First-principles data

| Compound | Symmetry | Case | Method | Remark | Result |
|---|---|---|---|---|---|
| rutile tin dioxide | P42/mnm, tetragonal | Ga-Ga pair (Ga_Sn–Ga_Sn), charge -1, spin 1/2, about Cs symmetry | DD-PBE0 on HSE06 geometries | - | integrated spin density summed over all Ga sites -0.01 electrons; integrated spin density summed over all O sites 1.02 electrons; integrated spin density summed over all Sn sites -0.01 electrons |
| wurtzite GaN | P63mc | Sc on Ga's site next to interstitial N, charge +2, spin 1/2, about Cs symmetry | r²SCAN on HSE06 geometries | - | integrated spin density summed over all Ga sites 0.08 electrons; integrated spin density summed over all N sites 0.89 electrons; integrated spin density summed over all Sc sites 0.02 electrons |
| MgO | Fm-3m | Ga on Mg's site next to Li on Mg's site, charge +1, spin 1/2, about Cs symmetry | HSE | HSE06, which gave the structure, may spread the hole too far | integrated spin density summed over all Ga sites 0.00 electrons; integrated spin density summed over all Li sites 0.00 electrons; integrated spin density summed over all Mg sites -0.03 electrons; integrated spin density summed over all O sites 1.03 electrons |
| alpha-quartz SiO2 | P3221 | Ga on Si's site next to P on Si's site, charge +1, spin 1/2, about C1 symmetry | HSE | HSE06, which gave the structure, may spread the hole too far | integrated spin density summed over all Ga sites -0.01 electrons; integrated spin density summed over all O sites 1.02 electrons; integrated spin density summed over all P sites 0.00 electrons; integrated spin density summed over all Si sites -0.01 electrons |
| β-Ga2O3 | C2/m | In on Ga's site next to Mg on Ga's site, charge 0, spin 1/2, on the Ga site with 6 O at a mean 2.00 Å and the Ga site with 6 O at a mean 2.00 Å, about C1 symmetry | PBEsol on HSE06 geometries | - | integrated spin density summed over all Ga sites -0.01 electrons; integrated spin density summed over all In sites 0.00 electrons; integrated spin density summed over all Mg sites 0.00 electrons; integrated spin density summed over all O sites 1.02 electrons |
| cubic gallium phosphide | - | Mg-Mg pair (Mg_Ga–Mg_Ga), charge -1, spin 1/2, about C2v symmetry | DD-PBE0 on HSE06 geometries | probably depends on the cell's size | integrated spin density summed over all Ga sites 0.06 electrons; integrated spin density summed over all Mg sites 0.05 electrons; integrated spin density summed over all P sites 0.89 electrons |
| HZO | Pc, monoclinic | Ta-Ga pair (Ta_Hf–Ga_Hf), polar orthorhombic phase, Hf and Zr in alternate (001) planes, charge -1, spin 1/2, about C1 symmetry | DD-PBE0 on HSE06 geometries | - | integrated spin density summed over all Ga sites 0.00 electrons; integrated spin density summed over all Hf sites 0.01 electrons; integrated spin density summed over all O sites 0.23 electrons; integrated spin density summed over all Ta sites 0.68 electrons; integrated spin density summed over all Zr sites 0.08 electrons |
| monoclinic IGZO | P2/m, monoclinic | N-N pair (N_O–N_O), Ga and Zn ordered in rows, charge -1, spin 1/2, on the O site with 2 Ga and 2 Zn at a mean 2.03 Å and the O site with 2 Ga and 2 Zn at a mean 2.03 Å, about C1 symmetry | DD-PBE0 on HSE06 geometries | - | integrated spin density summed over all Ga sites -0.01 electrons; integrated spin density summed over all In sites 0.00 electrons; integrated spin density summed over all N sites 0.84 electrons; integrated spin density summed over all O sites 0.14 electrons; integrated spin density summed over all Zn sites 0.03 electrons |